Simulation summary

Compound; Method; Remark; log10 k_des(200 °C) in s⁻¹; log10 k_des(300 °C) in s⁻¹; log10 k_des(400 °C) in s⁻¹
HF(ads) on hex. MoSi₂(10-11) (Si-term.); detailed balance with unit sticking on RPBE//rev-vdW-DF2; the same calculation in rev-vdW-DF2 missed its lab check on binding energies; 13.3; 13.3; 13.3
adsorbed CH₃CH₂CH₃ on the Si-terminated (011) facet of IrSi (axes chosen so that b < a < c); detailed balance with unit sticking on r2SCAN+rVV10//rev-vdW-DF2; the same calculation in rev-vdW-DF2 missed its lab check on binding energies; 11.1; 11.7; 12.1
SiCl₃I(ads) on the mixed Si–Ti termination of C54-TiSi₂(131) (unit cell edges a < b < c); detailed balance with unit sticking on r2SCAN+rVV10//rev-vdW-DF2; "the same calculation in rev-vdW-DF2 missed its lab check on binding energies; an adsorbate has partly split; some starts fell apart, so it may be short-lived"; -5.6; -1.8; 0.7
C2H2 adsorbed on N/Ti-terminated TiN(100); detailed balance with unit sticking on r2SCAN+rVV10//rev-vdW-DF2; the same calculation in rev-vdW-DF2 missed its lab check on binding energies; 8.1; 9.6; 10.6
TaF₄ on the Al-terminated (110) surface of Al₃Ta; detailed balance with unit sticking on optB88-vdW//rev-vdW-DF2; the same calculation in rev-vdW-DF2 missed its lab check on binding energies; -14.8; -9.1; -5.1
HBr* on the N-terminated ε-TaN(10-11) surface; detailed balance with unit sticking on RPBE//rev-vdW-DF2; the same calculation in rev-vdW-DF2 missed its lab check on binding energies; 11.9; 12.4; 12.7
HCHO on the Si-terminated (10-12) surface of NbSi₂; detailed balance with unit sticking on optB88-vdW//rev-vdW-DF2; "the same calculation in rev-vdW-DF2 missed its lab check on binding energies; the surface itself rearranges"; -2.6; 0.9; 3.3
AlClI₂ on the Al-terminated (110) surface of Al₃Ti; detailed balance with unit sticking on RPBE//rev-vdW-DF2; "the same calculation in rev-vdW-DF2 missed its lab check on binding energies; some starts fell apart, so it may be short-lived"; 4.1; 6.4; 8.0